First-principles data

| Crystal | Space group | Functional | Remark | Enthalpy of formation [eV/atom] | measured |
|---|---|---|---|---|---|
| Sc2Hf3C4N | R3m | MACE-MPA-0 (machine-learned potential) | - | -1.03 | - |
| NaNbO3 | R3m | r²SCAN | - | -2.78 | NaNbO3 (Pbcm): formation enthalpy = -1315.9 kJ/mol (298 K) |
| MoNb2CN2 | P-6m2 | PBE | doubtful: it includes the strain energy of another functional's geometry | -0.64 | - |
| NaScSe2 | I4_1/amd | WC | doubtful: it includes the strain energy of another functional's geometry | -1.60 | - |
| YInGa2Al2Sb6 | Cm | PBE | doubtful: it includes the strain energy of another functional's geometry | -0.16 | - |
| B2 LaHg | - | PBEsol | - | -0.54 | - |
| HfTi2NbSi8 | Amm2 | PBE | - | -0.52 | - |
| SnC | P6_3mc | MS2 | doubtful: it includes the strain energy of another functional's geometry | 0.74 | - |
| Zn5C2Te | P-62m | PBE | - | 0.34 | - |
| ZnZrI6 | R3 | PET-OMat-S+D3(BJ) (machine-learned potential) | - | -1.07 | - |
| CsSbP2 | Fd-3m | PBE | - | 0.40 | - |
| Sn2HfTiO6 | Fm-3m | PBEsol | - | -2.34 | - |